Computed values

With ωB97X-V, we obtain for the gas-phase oxidative addition Ru(cymene) + SiH2Cl2 → Ru(SiH2Cl)(cymene)Cl (cymene: p-cymene) a net charge on the Ru atom in reactant 1 by Hirshfeld partitioning of 0.19 e.

With ωB97X-D3(BJ), we obtain for the gas-phase reaction Ru(dmbd)(CO)2 + SiH3NHSiH3 → RuH(N(SiH3)2)(dmbd)(CO)2 (second reactant: a molecular model of an imide bridge; surface modeled: silicon nitride; dmbd: 2,3-dimethylbutadiene) a net charge on the Ru atom in reactant 1 by Hirshfeld partitioning of 0.30 e, a separation between the H and N atoms of the second reactant's reacting bond of 1.01 Å and a second-reactant Mayer bond order for the H–N bond that undergoes reaction of 0.91.

With ωB97X-D3(BJ), we obtain for the gas-phase oxidative addition Ru(chd)(CO)2 + HCl → RuH(chd)Cl(CO)2 (chd: 1,3-cyclohexadiene) a net charge on the Ru atom in reactant 1 by Hirshfeld partitioning of 0.30 e, a separation between the Cl and H atoms of the second reactant's reacting bond of 1.28 Å, a second-reactant Mayer bond order for the Cl–H bond that undergoes reaction of 0.99 and a chlorine partial charge in reactant 2 (Hirshfeld scheme) of -0.13 e.

Calculations on the gas-phase oxidative addition Ru(PhEt) + SiH2Cl2 → RuH(SiHCl2)(PhEt) (PhEt: ethylbenzene) with ωB97X-V yield a net charge on the Ru atom in reactant 1 by Hirshfeld partitioning of 0.20 e.

With ωB97X-D3(BJ), we obtain for the bimolecular oxidative-addition reaction between Ru(CH2CHCHCH2)(CO)2(g) and SiH2Cl2(g) producing RuH(CH2CHCHCH2)(SiHCl2)(CO)2(g) a net charge on the Ru atom in reactant 1 by Hirshfeld partitioning of 0.31 e, a separation between the Si and H atoms of the second reactant's reacting bond of 1.47 Å, a second-reactant Mayer bond order for the Si–H bond that undergoes reaction of 0.94 and a silicon partial charge in reactant 2 (Hirshfeld scheme) of 0.35 e.

Calculations on the gas-phase reaction Ru(chd)(CO)2 + SiH(OSiH3)3 → RuH(Si(OSiH3)3)(chd)(CO)2 (second reactant: a molecular model of a hydride; surface modeled: silica; chd: 1,3-cyclohexadiene) with ωB97X-D3(BJ) yield a net charge on the Ru atom in reactant 1 by Hirshfeld partitioning of 0.30 e, a separation between the H and Si atoms of the second reactant's reacting bond of 1.47 Å and a second-reactant Mayer bond order for the H–Si bond that undergoes reaction of 0.97.

Calculations on the gas-phase reaction Ru(chd)(CO)2 + Si(NH2)(OSiH3)3 → RuH(NHSi(OSiH3)3)(chd)(CO)2 (second reactant: a molecular model of an amino group on oxide; surface modeled: silicon oxynitride; chd: 1,3-cyclohexadiene) with ωB97X-D3(BJ) yield a net charge on the Ru atom in reactant 1 by Hirshfeld partitioning of 0.30 e, a separation between the H and N atoms of the second reactant's reacting bond of 1.01 Å and a second-reactant Mayer bond order for the H–N bond that undergoes reaction of 0.93.